[r2SCAN] NaMnO4 [P21/c], neutral Na vacancy, 24-atom cell: total spin moment per cell = 1 μB, max. atomic spin moment ms = 0.349 μB
[rVV10] Mo2ReSe8Ta [Pmm2], neutral vacant Mo site (Va(Mo)) (site 1 of 2), calculated in a cell of 24 atoms (remark: doubtful): total spin moment per cell = 0.000 μB
[PBEsol+SOC] hexagonal delafossite CuO2Sc, W substituting for Sc (W(Sc)), doped with 12.5% tungsten: total spin moment per cell = 2.937 μB, max. atomic spin moment ms = 1.931 μB, maximum absolute local orbital moment = 0.214 μB
[r2SCAN+D3(BJ)] B-O5Ta2, Zn substituting for Ta (Zn(Ta)), 1-in-12 replacement: total spin moment per cell = 3 μB, max. atomic spin moment ms = 1.077 μB